Calculated properties

the reaction Al(EtCp)(CH3)* → Al(EtCp)* + CH3* on Al/Co-terminated CoAl(110) by r2SCAN+rVV10//rev-vdW-DF2 (remark: the same calculation in rev-vdW-DF2 missed its lab check; a much lower path may exist; the slab's lower magnetic state isn't used) => Ea from the adsorbed reactant 1.53 eV
gas-phase reaction Ge(NEtMe)4 + HF → GeF(NEtMe)3 + HNEtMe by PBE0-D3(BJ) (remark: not checked against measurements) => reaction enthalpy at 298 K -54.5 kJ/mol, reaction entropy at 298 K and 1 bar 70 J/(mol K)
K + W system (two neutral atoms in free space), lowest state found, referenced to the free atoms by scalar-relativistic r2SCAN (remark: not checked against measurements) => pair interaction energy at an interatomic distance of 0.7 Å 607.6 eV, pair interaction energy at an interatomic distance of 0.8 Å 366.8 eV, pair interaction energy at an interatomic distance of 0.9 Å 226.2 eV
SiH(CH₃)₃···AlH₂Cl product complex formed by gas-phase ligand exchange between SiCl(CH₃)₃ and AlH₃, spin-zero state by ωB97X-D3(BJ) => distance between the Si and Cl atoms whose bond is broken in the reaction 3.63 Å, bond order (Mayer) of the Si–Cl bond broken on going from reactants to products 0.03, distance between the Al and H atoms whose bond is broken in the reaction 1.85 Å, bond order (Mayer) of the Al–H bond broken on going from reactants to products 0.25, Si–H distance (bond formed in the reaction) 1.53 Å, Mayer bond order for the silicon–hydrogen bond established in the course of the reaction 0.67
gaseous SiFI3, name: fluorotriiodosilane by ωB97M-V//ωB97X-D3(BJ) => vertical IP 9.69 eV, adiabatic ionisation energy 9.44 eV
amorphous In-Ga-Zn oxide (In:Ga:Zn = 1:2:1), In atom (bonded to 5 O; 3.74 Å from the defect) at an O vacancy holding one H (charge -1; as H on metal; the missing O was bonded to 1 Ga and 3 Zn; nearest metals Zn at 1.7 Å, Zn at 1.8 Å, Zn at 2.3 Å, Ga at 2.8 Å and In at 3.5 Å) by r2SCAN meta-GGA (remark: not checked against measurements; a learned potential made the glass; metals trap two of the electrons, and in HSE06 such forms are almost never as stable as charge +1; without the cell's charged background, about 0.2 eV higher per unit of positive charge; with the core hole its sign may differ) => initial-state ΔBE(In 1s) vs. the In mean in the defect-free film 0.05 eV, defect-induced initial-state shift in the In 1s binding energy of the same atom 0.25 eV
4H-CSi, oxygen interstitial defect, ground-state configuration along the migration path by r2SCAN meta-GGA (remark: not checked against measurements) => relaxation volume in charge state -2 with the Fermi level at the valence band maximum 10.3 Å3, defect relaxation volume in charge state -2 at EF = E_CBM 9.5 Å3
CW in P6̄m2, unsupported 2.41-nm-thick nanosheet with (0001) faces, made, 17-atomic-layer slab with two W-terminated surfaces by PBEsol on rescaled r2SCAN geometries (remark: not checked against measurements) => excess energy with respect to bulk at 0 K with metallic tungsten as the reference for surplus atoms 0.194 eV per atom, nominal-area surface energy γ (0 K, excess atoms at the chemical potential of bulk W metal) 3.63 J/m²